DFT results

Crystal	Symmetry	Case	Theory	Result
(110)-oriented Ba2FeNi2N2 surface	Cmce	BaNi-terminated, with N beneath	DFT (r2SCAN)	outer atoms move out from slab middle (Ba) 0.25 Å; outer atoms move out from slab middle (Ni) -0.15 Å
(101)-oriented Y2BiO2 surface	I4/mmm	terminated by a half layer of Bi, with O beneath	DFT (r2SCAN)	outer atoms move out from slab middle (Bi) -0.59 Å
LaCo2AsN	Cmcm	(112) surface, ending in Co over As	DFT (r2SCAN)	outer atoms move out from slab middle (Co) -0.41 Å
(0001)-oriented Mg2Pd3Cu surface	P-3m1	terminated by a half layer of Pd, with Mg beneath	DFT (r2SCAN)	outer atoms move out from slab middle (Pd) -0.36 Å